DFT results

| Crystal | System | Functional | Remark | Log10 of the uptake rate on TiN(100) over that on SiO2 (150 °C) |
|---|---|---|---|---|
| bare TiN(100) versus amorphous SiO2 with 4.1 OH per nm² | initial uptake of tricarbonyl(trimethylenemethane)ruthenium after the inhibitor butanal (100 Pa; a layer with a one-molecule gap in each cell wherever it stays), precursor at 10 Pa | transition-state theory on r²SCAN+rVV10 (no better than guessing on published processes) | this method missed its lab check on sticking probabilities; first steps on ideal surfaces, not a film's selectivity; one patch of a glass that a learned potential made; the reference surface relaxed to a lower form; the slab has a lower form; this approach missed its lab check on selectivity; uptake on TiN(100) is rough | -20.0 |